When GaSb (space group F-43m) (in tension along [221], other stresses relaxed) is calculated with r²SCAN, the smallest gallium–antimony separation at maximum stress between atoms that were neighbours at zero strain is 2.66 Å and the longest Ga-Sb distance at maximum stress among pairs that are neighbours in the undeformed lattice is 3.06 Å.